Q: What does DFT (r2SCAN) give for BeGeSb2 (I-42d)?
A: The theoretical minimum direct band gap is 0.618 eV.